crystal; space group; case; method; remark; surface energy γ [J m⁻²]
(102) orthorhombic Ta2Nb4PtAl surface; Pmmm; -; r2SCAN meta-GGA; -; 2.57
(100) cubic Mo6OsGe surface; Pm-3; -; r2SCAN meta-GGA; -; 2.50
(103) tetragonal Ag2BeGeTe4 surface; I-4; -; r²SCAN+rVV10; -; 0.51
(10-1) triclinic Ca6Pd3RhO12 surface; P-1; -; r2SCAN meta-GGA; -; 0.91
(111) cubic K4In4Ge19 surface; P-43n; -; r2SCAN meta-GGA; may be polar; 0.66
(100) tetragonal CuHgCdInS4 surface; I-4; -; r²SCAN+rVV10; -; 0.77
(100) orthorhombic GaGeSi3As surface; P2_12_12_1; -; r2SCAN meta-GGA; -; 1.17
(110) orthorhombic Sb2TeSe2 surface; Pnma; -; r²SCAN+rVV10; -; 0.22
(11-26) rhombohedral Ca3(PO4)2 surface; R-3m; -; r2SCAN meta-GGA; -; 0.84
β-Ge3N4; P63/m; (12-30) surface; r2SCAN meta-GGA; -; 2.02
KRhSe2; R-3m; (0001) surface; r²SCAN+rVV10; -; 0.65
(112) tetragonal ScZrNi4B4C2 surface; P4mm; no spin; r2SCAN meta-GGA; -; 1.84
Al4SbAs3; P-43m; (331) surface; r²SCAN+rVV10; -; 1.09
(211) monoclinic NaGdMnTiO6 surface; Pc; -; r2SCAN meta-GGA; -; 1.32
(0001) rhombohedral LiVO3 surface; R-3; -; r²SCAN+rVV10; -; 0.58
(01-15) rhombohedral Mo4N2H surface; R3m; -; DFT (PBEsol); -; 2.79
(SF3)(BF4); R3; (11-20) surface; r²SCAN+rVV10; -; 0.13
(20-1) monoclinic ScSbTe2I2 surface; C2/m; -; r²SCAN+D4; -; 0.13
(10-12) trigonal Sc3Sb2S surface; P-3m1; -; r2SCAN meta-GGA; -; 0.52
(031) orthorhombic Li2In3Sn3 surface; Imm2; -; r2SCAN meta-GGA; -; 0.57
(105) tetragonal BaPt2B2 surface; I4/mmm; -; DFT-LDA; -; 1.08
Ir2InSb; P-6m2; (11-20) surface; r2SCAN meta-GGA; -; 1.44
(11-1) monoclinic TiWO4 surface; C2/m; -; r²SCAN+rVV10; -; 1.56
TaMo; P4/nmm; (114) surface; r2SCAN meta-GGA; -; 3.19
(11-20) wurtzite BAs surface; -; -; r2SCAN meta-GGA; -; 1.33
(10-17) rhombohedral ordered KNaSnSbI0.5Br0.5 surface; R3m; -; r²SCAN+rVV10; may be polar; 0.44
(111) monoclinic MnGeO4 surface; P2_1/c; -; r2SCAN meta-GGA; -; 1.61
(21-30) hexagonal Zn(NO2)F3 surface; P6_3/m; -; r²SCAN+rVV10; perhaps lowered by a distortion; 0.33
(100) cubic Zr2GeN4 surface; Fd-3m; -; r2SCAN meta-GGA; -; 1.40
(311) cubic Sr2GaNbO6 surface; Fm-3m; -; r2SCAN meta-GGA; -; 1.31
(010) monoclinic La2RuN3 surface; C2/c; -; r²SCAN+rVV10; -; 1.14
(103) tetragonal AgZnBeAlSe4 surface; I-4; -; r2SCAN meta-GGA; -; 0.49